Calculated properties

CoPdOSe (R3m, #160) (+1.5% uniaxial strain parallel to [0001]) was studied in r2SCAN meta-GGA, where its calculated band-gap energy equals 0.00 eV.